Computed values

| compound | symmetry | system | theory | remark | result |
|---|---|---|---|---|---|
| (0001) face of beta-Si3N4 bearing 6.0 fluorine atoms and 6.0 NH per square nanometer | - | etch step (*N)SiF3 + CHF3(g) → *N(CHF2) + SiF4(g) (CHF3 breaking the last Si-N back bond; once the site has reacted with 2 HF), lateral cell area of 1.50 nm² | ωB97M-V//r2SCAN+rVV10 | not checked against measurements; a better way to the gas may need less | desorption energy of the gaseous product 0.33 eV |
| bare (110) face of molybdenum | - | tetrakis(tert-butoxo)hafnium adsorbed, 1.54 nm² surface unit cell, gas-phase pressure of 10 Pa | transition-state theory on rev-vdW-DF2//r2SCAN+rVV10 | this method missed its lab check on desorption | log10 of the equilibrium fractional coverage by the intact molecule, ignoring reactions (250 °C) 0.0 |
| single Mo atom on unsupported monolayer hexagonal BN with one B vacancy at 2% equibiaxial tensile strain | - | as adsorbed, periodic sheet model with 71 atoms | HSE06+rVV10 on r2SCAN+rVV10 geometries | - | highest filled level relative to the vacuum (on the atom's side) -4.96 eV; lowest empty level relative to the vacuum (on the atom's side) -1.76 eV |
| polar Pca2₁ HfO2 with cation-site fractions of 3.12% La and 3.12% Nb | - | at zero stress, one Hf30LaNbO64 SQS realization, spatially uniform switching, roles of polar and spacer layers exchanged | PBEsol | not checked against measurements; another path to the same state is lower | switching barrier 77.5 meV per formula unit |
| Mo2N | I41/amd | free-standing 0.46 nm diameter [100] nanowire, 6 atoms per repeat, as Mo4N2, 300 K, current along the wire | PBEsol + non-self-consistent spin-orbit coupling on rescaled r2SCAN geometries | not checked against measurements; run without spin, though it may be magnetic | ballistic conductance 2.34 G₀; ballistic conductance per cross-sectional area 1.09 ×10¹⁵ S/m²; ratio to the bulk's ballistic conductance per area 1.16; ratio to the bulk's conductivity (at the same constant relaxation time) 1.21 |
| H-loss channel forming SiH(OH)2⁻ in DEA to gaseous SiH2(OH)2 | - | - | r2SCAN-D4//ωB97X-D3(BJ) | not checked against measurements | thermochemical threshold energy at 0 K 2.89 eV |
| amorphous Al2O3 film surface with an areal OH density of 7.2/nm² | - | tetrakis(dimethylamido)hafnium adsorbed on a full inhibitor layer of bis(dimethylamino)dimethylsilane (bound by SiMe2(NMe2)2 + H* → SiC4H12N* + C2H7N; 1.8 per nm²), lateral cell area: 1.11 nm² | transition-state theory on HSE06-D3(BJ)//r2SCAN+rVV10 | not checked against measurements; one patch of a glass that a learned potential made; the slab has a lower form; with estimated vibrations | log10 of the rate constant of molecular desorption in s⁻¹ (150 °C) 12.3 |
| Cu(100) (clean surface) | - | ordered monolayer of the phosphonic acid C12H11O3P (R-PO(OH)2 → RPO3H* + ½ H2, R = biphenyl-4-yl), molecular coverage 3.94 nm⁻², 2 per periodic cell | rev-vdW-DF2 | not checked against measurements | reaction energy per molecule (from the uncoated surface and the gas, negative if favourable) -2.42 eV; reaction energy per area (from the uncoated surface and the gas, negative if favourable) -9.5 eV/nm²; work function of the uncoated surface 4.82 eV |
| amorphous In-Ga-Zn-O (In:Ga:Zn = 2:1:1) | - | Zn atom (bonded to 4 O; 3.53 Å from the defect) at interstitial H (charge +1; as a hydroxyl; nearest metals Zn at 2.4 Å, In at 2.6 Å, Zn at 2.6 Å, Ga at 2.7 Å and In at 2.8 Å) | LAK on r2SCAN geometries | such values missed their lab check; a learned potential made the glass; includes a lasting rearrangement of the glass | quadrupole coupling C_Q of ⁶⁷Zn -14.0 MHz |
| aqueous reaction SiF3-OSi(NH2)3 + H3O⁺ (acid hydrolysis of the Si-O bond, silicon oxynitride cluster model) | - | 1 M etchant, 3 more waters treated explicitly, associative channel | PBE0-D3(BJ)/SMD//B3LYP-D4 | this method missed its lab check; no saddle was found, so a constrained structure stands in for it | Gibbs energy of the first transition state relative to the separated reactants (Si-O forms, 25 °C) 0.2 kJ/mol |
| surface reaction SiCl3CH3* → SiCl2CH3* + Cl* on the Si-terminated IrSi(011) surface (axes b < a < c) | - | - | rev-vdW-DF2 | not checked against measurements | reaction energy (each species adsorbed separately) -1.59 eV |
| the reaction AlH2(Me-amd)* → AlH2* + Me-amd* on Rh(111) | - | Me-amd: N,N'-dimethylacetamidinate | harmonic transition-state theory on r2SCAN+rVV10//rev-vdW-DF2 | the same calculation in rev-vdW-DF2 missed its lab check on barriers; the slab's lower magnetic state isn't used | log10 of the reaction probability per collision from the gas (300 °C) 0.0 |